compound	space group	system	method	remark	result
CsCl-type RhIn	Pm-3m	Ta substituting for Rh, 6.25% Ta	r2SCAN	-	a-axis lattice constant 3.217 Å; average bond length at the dopant site (8 nearest neighbors) 2.849 Å; relative change in mean atomic volume 1.239 %
Rb2TcBr2I4	C2/m, No. 12	-	rVV10	doubtful: it includes the strain energy of another functional's geometry	ΔEf -1.1 eV per atom